Calculated properties

As DB (AsGaIn back-bonded) near Al2O3/In0.5Ga0.5As(001) with As termination, 1.3 Å into the In0.5Ga0.5As from interface 1, the upper As-terminated (001) face of In0.5Ga0.5As against Al2O3, total charge 0, reaction: As-H + H′2 → As-H′ + HH′ by HISS + transition-state theory with a kT/h prefactor (remark: one path at one site in one model; not checked against measurements) -> log10 kf (kf in s⁻¹, ZPE-corrected) at 125 °C -17.8, log10 kf (kf in s⁻¹, ZPE-corrected) at 400 °C -5.0, base-10 logarithm of the reverse rate constant (s⁻¹) including zero-point energy at 125 °C -11.3, base-10 logarithm of the reverse rate constant (s⁻¹) including zero-point energy at 400 °C -1.2
CCHCCHCO adsorbed on the Co(0001) surface by RPBE//rev-vdW-DF2 (remark: the same calculation in rev-vdW-DF2 missed its lab check) -> ΔE_form with CH4, H2O and H2 gases as the energy reference 8.49 eV
gaseous Ge(OMe)2, name: dimethoxogermanium by ωB97M-V//ωB97X-D3(BJ) -> Ge 4p component of the MO hosting the attached electron after geometry relaxation of the anion 89 %, O 2p component of the MO hosting the attached electron after geometry relaxation of the anion 6 %, rms radius of the added electron's orbital at the anion equilibrium geometry 2.2 angstrom
reaction MoH(Cp)* → MoH* + (Cp)* on Si-terminated hexagonal MoSi2(10-11) by optB88-vdW//rev-vdW-DF2 (remark: this method puts whole depositions too far uphill) -> reaction energy with each species adsorbed separately 2.29 eV
dimerized Si0.5Ge0.5(100) (2×1) with one H at each end of every dimer, after O adsorption at an areal density of 13.1 atoms per nm², 1.23 nm² slab cell by r2SCAN+rVV10 (remark: a rebuilt layer, which a real surface needn't reach; from a provisional projection; one random arrangement of the alloy) -> mean ICOHP per O–Si bond for added O coordinated to 2 Si and lying more than 0.6 Å below at least one of them -8.56 eV, mean ICOBI per O–Si bond for added O coordinated to 2 Si and lying more than 0.6 Å below at least one of them 0.75
gas-phase dissociative electron attachment e⁻ + SiH(OEt) → SiH⁻ + OEt by PBE0-D3(BJ)//ωB97X-D3(BJ) (remark: not checked against measurements; a structure keeps a stray imaginary mode) -> 0 K thermochemical threshold energy 3.06 eV
Si–Si bond rupture in aqueous medium with HF as the etching species (silicon represented by the cluster SiH2(OH)–Si(OH)3), 3 additional explicit water molecules, 1 M etchant, associative mechanism by r2SCAN-D4/SMD//B3LYP-D4 (remark: this method missed its lab check; in ωB97M-V/SMD it lies below a neighboring minimum, so is no barrier from that side) -> G_rel of the 3rd TS (3 H transfers, T = 25 °C, separated reactants as reference) 59.9 kJ/mol
hydroxyl-covered monoclinic HfO2(-111) with OH densities of 2.3 nm⁻² (terminal) and 2.3 nm⁻² (bridging), surface O atom (bonded to H and Hf, and to Ru of the adsorbate; accepting an H bond from O; 0.1 Å above the adsorbate-free surface's top heavy atom) beside the adsorbed product of the step Ru(chd)(CO)3 → Ru(chd)(CO)2* + CO (chd = 1,3-cyclohexadiene), surface coverage 0.76 nm⁻² by PBEsol ΔSCF on r2SCAN+rVV10 geometries (remark: its lab check passed, but had no case like this; the product may have lower forms) -> O 1s BE (vs. E_vac of the adsorbate-free surface, one-point calibration to experiment) 536.39 eV, EB(O 1s) − EB(substrate O 1s) 1.04 eV
polar orthorhombic ZrO2 (space group Pca2₁), (001) thin film, +1% epitaxial strain, lowest unconstrained path found for ferroelectric switching of 32 f.u. by HSE06 on r2SCAN+rVV10 geometries -> calculated energy gap (at the transition state) 5.5 eV
dehydrated a-SiO2 (strained, exposed Si sites, 1.4 free OH nm⁻²), Cl atom (in CH3AlCl; bonded to Al; accepting an H bond from O) of reacted AlMe2Cl (split into CH3AlCl (on O) and CH3 (on Si)), surface coverage 0.69 nm⁻² by r2SCAN ΔSCF on r2SCAN+rVV10 geometries (remark: not checked against measurements; one small patch, and a learned potential made the glass; the surface is metastable, as it has a lower form; other products may be lower) -> core-level Cl 2p3/2 binding-energy shift (relative to Cl bonded to Al in gaseous AlMe2Cl) 0.25 eV, initial-state part of the Cl 2p3/2 shift (relative to Cl bonded to Al in gaseous AlMe2Cl) 1.02 eV, final-state (screening) part of the Cl 2p3/2 shift (relative to Cl bonded to Al in gaseous AlMe2Cl) -0.77 eV
4H-SiC (P63mc), Zr on C's site, 4H polytype, quasi-cubic (k) C site, charge +1, 1 unpaired electron, Zr relaxed off the site by HSE (remark: from a small supercell, whose images affect the defect strongly) -> minimum zirconium–carbon separation within the combined coordination environment of Zr and its starting site 2.32 angstrom, Zr–C bond-stretching force constant (closest C atom among the neighbours of Zr and of its original site) 9.3 eV/Å², minimum zirconium–silicon separation within the combined coordination environment of Zr and its starting site 2.34 angstrom, Zr–Si bond-stretching force constant (closest Si atom among the neighbours of Zr and of its original site) 13.9 eV/Å², interatomic distance from Zr to each of its 2nd to 3rd nearest Si among the neighbours of Zr and of its original site 2.35 angstrom, Zr–Si stretching force constant for the 2nd to 3rd nearest Si atoms among the neighbors of Zr and of its initial site 16.2 eV/Å²
AlN (wurtzite), Y content 41.7% of cation sites, fully relaxed, single Al28Y20N48 SQS by HSE -> longitudinal acoustic velocity along c (open circuit) 7.46 km s⁻¹
NH adsorbed on amorphous Al2O3 with 7.2 OH per nm², coverage 0.90 per nm², intact by ωB97M-V//r2SCAN+rVV10 (remark: not checked against measurements; one small patch, and a learned potential made the glass; the surface is metastable, as it has a lower form; at best metastable, as a reacted form is lower in r2SCAN+rVV10; a bond of the surface opens) -> adsorption energy E_ads (negative = exothermic) -1.39 eV
gas-phase reaction ZnCl(NHtBu) → ZnCl(NH2) + Me2C=CH2 by ωB97M(2)//PBE0-D3(BJ) (remark: not checked against measurements) -> one-step enthalpic barrier at 298 K 282.1 kJ/mol
isolated neutral Be–Ti atom pair, most stable electronic state found, E = 0 for the dissociated atoms by scalar-relativistic r2SCAN (remark: not checked against measurements; r2SCAN's free Ti atom has a configuration that isn't the lowest in CCSD(T)) -> interaction energy at a separation of 1.2 Å 8.198 eV, interaction energy at a separation of 1.3 Å 5.763 eV, interaction energy at a separation of 1.4 Å 4.173 eV, interaction energy at a separation of 1.5 Å 3.030 eV, interaction energy at a separation of 1.6 Å 1.845 eV, interaction energy at a separation of 1.8 Å 0.369 eV
interstitial O2 molecule in In2O3 (amorphous), at a void-edge site hosting molecular O2 (S = 1) at q = 0, neither O coordinated to a metal, EF = EC, O2 gas reference by HISS (remark: a learned potential made the glass; not checked against measurements, and a related check on crystals missed; without dispersion; one site in one model) -> defect formation energy E^f[X^q] for q = 0 0.88 eV, defect formation energy E^f[X^q] for q = -1 -0.01 eV, defect formation energy E^f[X^q] for q = -2 -0.19 eV
bare (0001) face of ruthenium, H2O adsorbed on a full inhibitor layer of HCOOH (bound by HCOOH → CHO2* + ½ H2; 7.6 per nm²), in-plane cell area 1.57 nm² by transition-state theory on rev-vdW-DF2//r2SCAN+rVV10 (remark: r2SCAN+rVV10 missed its lab check on layers' densities and losses) -> Arrhenius activation energy for molecular desorption (250 °C) 0.73 eV, log10[k_des,mol (s⁻¹)] at 150 °C 8.6, log10[k_des,mol (s⁻¹)] at 250 °C 10.3, log10[k_des,mol (s⁻¹)] at 350 °C 11.4, log10[k_des,mol (s⁻¹)] at 450 °C 12.2
Ir(111)-(2×2) with 0.25 ML of O in fcc sites, C atom (bonded to H, O and 2 C) of intact adsorbed AlMe2(OiPr), surface coverage 0.98 nm⁻² by r2SCAN ΔSCF on r2SCAN+rVV10 geometries (remark: its lab check passed, but had no case like this; at best metastable, as a reacted form is lower) -> C 1s XPS peak position on a Fermi-referenced binding-energy scale calibrated with one measured line 285.19 eV
tetragonal Ti2CN (No. 141), vacancy-assisted silver migration, alloy with ordered site occupancy, diffusing atom at a Ti lattice site, forming a pair with a missing Ti atom by PBEsol on r2SCAN geometries (remark: not checked against measurements; activation energies built on it missed their lab check) -> barrier to migration parallel to the (001) plane 5.06 eV, upper-bound activation energy for migration in three dimensions 5.35 eV, energy of the highest solute–vacancy exchange transition state above the lowest-energy solute–vacancy pair 3.54 eV
oxygen vacancy (V_O) close to the interface between amorphous HfO2 and amorphous InGaZnO4, with the Fermi level at the a-InGaZnO4 VBM and O2 molecules as reference state, 2.8 Å into a-InGaZnO4 from interface 2, bonds to 1 gallium, 2 indium and 1 zinc by HSE (remark: one site in one model; not checked against measurements) -> E^f (q = 0) 3.79 eV
CH3CH2CHC on the mixed cobalt/silicon-terminated CoSi2 (110) surface by rev-vdW-DF2 (remark: this method missed its lab check) -> formation energy relative to CH4(g) and H2(g) 3.39 eV
cubic Pt (No. 225), cleavage along a (111) plane decorated with H interstitials, 1 H per 4 primitive in-plane unit cells (planar density 3.72 × 10¹⁴ cm⁻²), electrically neutral cell, fracture plane between layers initially 2.27 Å apart by r2SCAN+rVV10 on r2SCAN geometries (remark: not checked against measurements) -> relaxed work of separation W_sep (both surfaces combined) 3.49 J/m²
tetragonal P42/nmc ZrO2 with Y and Ta substituting 6.25% and 6.25% of the cations, respectively, fully relaxed, single Zr28Y2Ta2O64 SQS by HSE (remark: not checked against measurements) -> ⟨ε∞⟩ 4.70
the gas-phase dissociative electron attachment e⁻ + SnMe3(NHMe) → SnMe3 + NHMe⁻ by ωB97M-V//ωB97X-D3(BJ) (remark: not checked against measurements) -> 0 K thermochemical threshold energy 2.58 eV
gas-phase reaction Ge(SiH3)4 → Ge(SiH3)3 + SiH3 by a collision-limit estimate on ωB97M(2)//PBE0-D3(BJ) (remark: not checked against measurements) -> common logarithm of an upper bound on the high-pressure-limit rate constant in s⁻¹ at 200 °C -13.4, common logarithm of an upper bound on the high-pressure-limit rate constant in s⁻¹ at 300 °C -7.8, common logarithm of an upper bound on the high-pressure-limit rate constant in s⁻¹ at 400 °C -3.8
the reaction cyclo[CH2CH2CH2CH2CHCH]* → cyclo[CH2CH2CH2CHCHCH]* + H* on Al-terminated Al3Ti(110) by harmonic transition-state theory on r2SCAN+rVV10//rev-vdW-DF2 (remark: the same calculation in rev-vdW-DF2 missed its lab check on barriers; a lower minimum than the products' lies just after the saddle) -> log10 of the reverse rate constant in s⁻¹ at 300 °C, per site at unit coverages 4.9
Si at the Σ9 (114)[1-10] symmetric tilt grain boundary in bcc Mo, substituting for Mo, 4.75 solute atoms per nm² by r²SCAN -> shortest Si–Mo interatomic distance 2.52 angstrom, Bader charge of the Si solute -0.67 e, normal expansion relative to the clean grain boundary -0.25 angstrom
H/diamond(111) (one H on each outermost C), cell's unreacted C-H bonds (11, held in place) around the step C-H* + MoO2Cl2 → C-MoO2Cl* + HCl, 0.9 nm² per periodic cell by PBEsol Born charges (remark: not checked against measurements; the product may have lower forms; rough, from few k-points) -> combined infrared band strength of their stretches following the step, for polarisation normal to the surface 78 km/mol
O_i in a-In-Ga-O (In:Ga = 1:5), site relaxing to a peroxide at q = 0, d(O–Ga) = 1.89 Å and d(O–In) = 2.19 Å on the first O, d(O–Ga) = 1.92, 1.99 Å on the second by r²SCAN (remark: a learned potential made the glass; not checked against measurements, and a related check on crystals missed; one site in one model) -> E(0/2−) - E_VBM 0.67 eV
gas-phase DEA reaction IrOF + e⁻ → IrF + O⁻ by r2SCAN-D4//ωB97X-D3(BJ) (remark: not checked against measurements; includes a large, rough spin-orbit shift) -> 0 K thermochemical threshold energy 4.56 eV
layered hexagonal (held flat) GaN with Dy on 33.3% of the cation sites, stress-free, one quasi-random Ga32Dy16N48 cell by HSE06 on r2SCAN+rVV10 geometries (remark: this method missed its lab check; 4f levels left out) -> calculated energy gap (counting any defect levels) 2.2 eV
gaseous ZrOCl2, name: dichlorooxozirconium by binary-encounter-Bethe (BEB) theory on Hartree-Fock orbitals with an ωB97M-V threshold (remark: not checked against measurements; Hartree-Fock's electronic state may differ from DFT's) -> electron-impact ionization rate constant (Maxwellian EEDF, Te = 2 eV) 1.7e-16 m³/s, electron-impact ionization rate constant (Maxwellian EEDF, Te = 3 eV) 1.8e-15 m³/s, electron-impact ionization rate constant (Maxwellian EEDF, Te = 5 eV) 1.4e-14 m³/s, electron-impact ionization rate constant (Maxwellian EEDF, Te = 10 eV) 7.6e-14 m³/s